Computed values

r²SCAN gives a self-trapped hole (STH) in BaAl$_{2}$O(BO$_{3}$)$_{2}$ (space group R32, #155) a stabilisation energy of the self-trapped state of 1.17 eV, a height of the level above the top of the valence band of 2.62 eV, a lattice distortion energy of 1.45 eV and a barrier height for site-to-site hopping of 0.47 eV.
r2SCAN+rVV10 gives a self-trapped hole in Na2AuSb (space group Cmcm) (remark: no self-trapped carrier was found) a stabilisation energy of the self-trapped state of 0.00 eV.
r²SCAN gives a self-trapped electron in BaSi7P10 (space group P1) (remark: no self-trapped carrier was found) a stabilisation energy of the self-trapped state of 0.00 eV.
r2SCAN+rVV10 gives a small electron polaron in BiSiSe$_{3}$ (space group R$\bar{3}$, #148) (remark: no self-trapped carrier was found) a stabilisation energy of the self-trapped state of 0.00 eV.
r²SCAN gives a self-trapped electron in BaY4Si5O17 (space group P21/m) a stabilisation energy of the self-trapped state of 0.44 eV, an energy level below the conduction band minimum of 1.80 eV and a lattice distortion energy of 1.36 eV.
r2SCAN+rVV10 predicts that a self-trapped electron in beta-TeO2 (space group Pbca) (remark: no self-trapped carrier was found) has a stabilisation energy of the self-trapped state of 0.00 eV.
r²SCAN predicts that a small electron polaron in BaMo$_{3}$O$_{10}$ (space group P2$_{1}$/c, #14) has a stabilisation energy of the self-trapped state of 0.38 eV, an energy level below the conduction band minimum of 0.94 eV, a lattice distortion energy of 0.56 eV and a barrier height for site-to-site hopping of 0.04 eV.
r2SCAN+rVV10 gives a small electron polaron in Mg$_{2}$TeSe (space group Cm, #8) (remark: no self-trapped carrier was found) a stabilisation energy of the self-trapped state of 0.00 eV.